{"compound": "acidic Sn–O hydrolysis (cluster: Sn(OH)3-OSn(OH)3, model for: SnO2, etchant: aq. H3O⁺)", "system": "hydrolytic pathway, 1 M etchant, 4 added explicit waters", "method": "ωB97M-V/C-PCM//B3LYP-D4", "remark": "this method missed its lab check; the metal has fewer neighbors than in many solids, so may react far more easily than its film; the metal may hold too few waters; ωB97M-V's barriers on metals are below measured ones; forms with a further bridge, which can be much lower, were left out", "Gibbs energy barrier at 25 °C (largest rise from the reactants or any minimum reached first) [kJ/mol]": 54.1, "log10 of the Eyring rate per bond in s⁻¹ (25 °C, 1 mol/L of etchant)": 3.3}
{"compound": "reaction of the TiO2 model cluster Ti(OH)3-OTi(OH)3 with two molecules of HF in water that breaks the Ti–O bond", "system": "etchant conc. 1 M, its parts pre-associated, 3 added explicit waters, alternate to the lowest path located, metal takes up the entering group first", "method": "r2SCAN-D4/SMD//B3LYP-D4", "remark": "this method missed its lab check; the metal has fewer neighbors than in many solids, so may react far more easily than its film; the metal may hold too few waters; ωB97M-V's barriers on metals are below measured ones; forms with a further bridge, which can be much lower, were left out", "Gibbs energy barrier at 25 °C (largest rise from the reactants or any minimum reached first) [kJ/mol]": 49.5}
{"compound": "the aqueous cleavage of the Si-O bond of SiF3-OSi(OH)3 (a cluster model of SiO2) by F⁻", "system": "6 further explicit waters, etchant at 1 mol/L, an alternative to the lowest path found, associative path", "method": "LC-ωPBE-D3(BJ)/SMD//B3LYP-D4", "remark": "this method missed its lab check", "Gibbs energy barrier at 25 °C (largest rise from the reactants or any minimum reached first) [kJ/mol]": 33.0}
{"compound": "aqueous Si-O scission with H2F3⁻ as the etching species (Si(OSiH3)(OH)2-OH cluster for SiO2)", "system": "3 extra explicit H2O, [etchant] = 1 M, associative alternative to the lowest pathway found", "method": "r2SCAN-D4/SMD//B3LYP-D4", "remark": "this method missed its lab check", "Gibbs energy barrier at 25 °C (largest rise from the reactants or any minimum reached first) [kJ/mol]": 39.9}
{"compound": "reaction of SiH(OH)2-SiH3 (a silicon cluster model) with H3O⁺ in water that hydrolyzes the Si–Si bond", "system": "3 additional explicit water molecules, 1 M etchant, direct pathway without adduct formation", "method": "DLPNO-CCSD(T)/CBS//B3LYP-D4 plus ωB97M-V/SMD solvation", "remark": "this method missed its lab check; probably too high, as the hydronium must stay beside the bond", "Gibbs energy barrier at 25 °C (largest rise from the reactants or any minimum reached first) [kJ/mol]": 153.6, "log10 of the Eyring rate per bond in s⁻¹ (25 °C, 1 mol/L of etchant)": -14.1}
{"compound": "the aqueous cleavage of the Si-O bond of Si(CH=CH2)(CH3)2-OSiH3 (a cluster model of a silylated oxide or low-k film) by acid hydrolysis with H3O⁺", "system": "3 further explicit waters, etchant at 1 mol/L, direct path with no adduct", "method": "r2SCAN-D4/SMD//B3LYP-D4", "remark": "this method missed its lab check; probably too high, as the hydronium must stay beside the bond", "Gibbs energy barrier at 25 °C (largest rise from the reactants or any minimum reached first) [kJ/mol]": 97.7, "log10 of the Eyring rate per bond in s⁻¹ (25 °C, 1 mol/L of etchant)": -4.3}
{"compound": "Si–O scission in Si(OH)F2-OH(aq) by F⁻(aq)", "system": "3 extra explicit H2O, [etchant] = 1 M, associative pathway", "method": "DLPNO-CCSD(T)/CBS//B3LYP-D4 plus ωB97M-V/SMD solvation", "remark": "this method missed its lab check", "Gibbs energy barrier at 25 °C (largest rise from the reactants or any minimum reached first) [kJ/mol]": 86.2, "log10 of the Eyring rate per bond in s⁻¹ (25 °C, 1 mol/L of etchant)": -2.3}
{"compound": "aqueous cleavage of the Si-O bond of Si(OH)-O at a corner of the cage Si4O6, whose other corners bear H (a cluster model of SiO2) by water (helped by H3PO4)", "system": "3 extra explicit H2O, [etchant] = 1 M, associative pathway", "method": "PBE0-D3(BJ)/SMD//B3LYP-D4", "remark": "this method missed its lab check", "Gibbs energy barrier at 25 °C (largest rise from the reactants or any minimum reached first) [kJ/mol]": 57.7, "log10 of the Eyring rate per bond in s⁻¹ (25 °C, 1 mol/L of etchant)": 2.7}
{"compound": "the aqueous oxidation of the Si-H bond of Si(OH)-H on an edge of a ten-atom cage cut from silicon and capped with H, as on a (100) face (a cluster model of silicon) by H2O2 with HCl", "system": "3 further explicit waters, etchant at 1 mol/L, its parts already together, an alternative to the lowest path found, one-step oxidation", "method": "LC-ωPBE-D3(BJ)/SMD//B3LYP-D4", "remark": "this method missed its lab check", "Gibbs energy barrier at 25 °C (largest rise from the reactants or any minimum reached first) [kJ/mol]": 134.8}
{"compound": "aqueous cleavage of the Al-O bond of Al(OH)2(H2O)-OSi(OH)3 (a cluster model of a silicate of Al) by water (helped by NH3)", "system": "hydrolytic pathway, 1 M etchant, 3 added explicit waters", "method": "PBE0-D3(BJ)/SMD//B3LYP-D4", "remark": "this method missed its lab check; the metal has fewer neighbors than in many solids, so may react far more easily than its film; the metal may hold too few waters; ωB97M-V's barriers on metals are below measured ones; forms with a further bridge, which can be much lower, were left out", "Gibbs energy barrier at 25 °C (largest rise from the reactants or any minimum reached first) [kJ/mol]": 73.7, "log10 of the Eyring rate per bond in s⁻¹ (25 °C, 1 mol/L of etchant)": -0.1}
{"compound": "cleavage of the Si-N bond in Si(NH2)3-NH2 (a Si3N4 model cluster) by aqueous F⁻", "system": "with 1 more explicit water and 1 M etchant, adduct-forming associative path", "method": "ωB97M-V/SMD//B3LYP-D4", "remark": "this method missed its lab check; with so few waters the barrier may be far off; ωB97M-V's Si-N barriers are far below those from measured etch rates", "Gibbs energy barrier at 25 °C (largest rise from the reactants or any minimum reached first) [kJ/mol]": 54.5, "log10 of the Eyring rate per bond in s⁻¹ (25 °C, 1 mol/L of etchant)": 3.2, "log10 of the second-order Eyring rate constant per bond in L mol⁻¹ s⁻¹ (25 °C, dilute limit)": 3.2}
{"compound": "Al-O bond scission in Al(OH)2(H2O)-OSi(OH)3 (Al silicate cluster model) by aqueous HF in the presence of H3O⁺", "system": "pathway with the new ligand coordinating to the metal first, 3 additional explicit waters, preformed etchant complex at 1 mol/L", "method": "r2SCAN-D4/SMD//B3LYP-D4", "remark": "this method missed its lab check; the metal has fewer neighbors than in many solids, so may react far more easily than its film; the metal may hold too few waters; ωB97M-V's barriers on metals are below measured ones; forms with a further bridge, which can be much lower, were left out", "Gibbs energy barrier at 25 °C (largest rise from the reactants or any minimum reached first) [kJ/mol]": 61.3, "log10 of the Eyring rate per bond in s⁻¹ (25 °C, 1 mol/L of preassociated etchant)": 2.0}